GaN in the NaCl (B1) structure containing 4.17% magnesium and 4.17% tin on the metal sites, stress-free, Ga44Mg2Sn2N48 SQS supercell, one configuration
functional: r2SCAN+rVV10
CN_eff(Ga): 6.0
average bond length of Ga: 2.109 Å
CN_eff(Sn): 6.0
average bond length of Sn: 2.149 Å
CN_eff(Mg): 6.0
average bond length of Mg: 2.191 Å

3C-CSi, W-for-Si substitution (W_Si), neutral charge state, spin magnetic moment 2 μB
functional: HSE06 (partly with r2SCAN force constants) + T-matrix and Boltzmann transport
remark: the same calculation in r2SCAN missed its lab check; leaves out scattering by the defect's spin or reorientation; from a small supercell, whose images affect the defect strongly
critical defect density nc for a 10% loss of lattice thermal conductivity (LTC) at 300 K: 2.3e+18 cm^-3
critical defect density nc for a 50% loss of lattice thermal conductivity (LTC) at 300 K: 4.1e+19 cm^-3

clean c-TaN(100) with a distorted structure, surface Ta atom (bonded to 4 N, and to C of the adsorbate; 0.7 Å below the adsorbate-free surface's top heavy atom; one of 2 alike) beside reacted CF (split into C (on N and Ta) and F (on Ta)), adsorbed at an areal density of 0.65/nm²
functional: r2SCAN ΔSCF on r2SCAN+rVV10 geometries
remark: its lab check passed, but had no case like this; the thin slab distorts; the surface is metastable, as it has a lower form; the slab is probably too thin, so it may be 0.4 eV off; its calibration, in a metal, may not carry over; other products may be lower
Ta 4f7/2 core-level binding energy relative to EF (calibrated against one experimental peak): 23.64 eV

β-Si3N4(0001) (NH2 6.0 nm⁻², NH 6.0 nm⁻²) with an added HCl loading of 0.7 nm⁻², recoil ejection of Si(NH3) from the surface, whole Si(NH3) group kicked along the outward surface normal, 3 Si–N bonds to the surface, group's Si atom 2.70 Å below the topmost atom, 1.50 nm² cell, 0 K
functional: PBEsol on r2SCAN geometries
remark: not checked against measurements
energy required to fully detach neutral Si(NH3) without re-optimisation of either fragment: 16.00 eV